First-principles data

- chlorinated monoclinic HfO2(-111), with 9.2 Cl per nm², ligand transfer Cl* + SiI(CH3)3 → I* + SiCl(CH3)3, which hands I to a top Hf atom (originally bonded to 4 O and 3 Cl), 1.31 nm² cell: HSE06-D3(BJ)//r²SCAN+rVV10 (remark: r2SCAN+rVV10 missed its lab check on barriers; a lower path may exist; includes the strain of a crowded layer) energy barrier from the adsorbed state 2.10 eV, energy of the transition state relative to the isolated reactants 1.50 eV
- intermediate that forms as the OH⁻ ion splits the In–Sb bond of an aqueous InCl2(H2O)-SbH2 cluster used to model InSb, 3 further explicit waters, etchant at 1 mol/L, hydrolysis; at this point: with the bond broken and no new group other than water on the metal: ωB97M-V/SMD//B3LYP-D4 In-Sb Wiberg bond order (bond to the leaving group) 0.03
- H loss from adsorbed cyclo[CH(CH3)CH2CH2CH2CH2] to give adsorbed cyclo[C(CH3)CH2CH2CH2CH2] and adsorbed H on Sc/Si-terminated ScSi(010) (axes ordered c < a < b): harmonic transition-state theory on optB88-vdW//rev-vdW-DF2 (remark: the same calculation in rev-vdW-DF2 missed its lab check on barriers) log10 of the rate constant of the forward reaction in s⁻¹ at 200 °C 2.7, log10 of the rate constant of the forward reaction in s⁻¹ at 300 °C 4.4, log10 of the rate constant of the forward reaction in s⁻¹ at 400 °C 5.6, lg(k_rev/s⁻¹) at 300 °C, site-normalised, unit coverages 3.4, log10 γ at 300 °C, γ = reaction probability per gas-surface collision -6.7
- ordered In0.5Al0.5P (space group No. 115), substitutional Ta impurity at the Al site (TaAl): DD-RSH-CAM minimum Ta–P interatomic distance in charge state +2 2.40 Å, tantalum displacement from the lattice site in the +2 charge state 0.01 Å, minimum Ta–P interatomic distance in charge state -1 2.45 Å, tantalum displacement from the lattice site in the -1 charge state 0.13 Å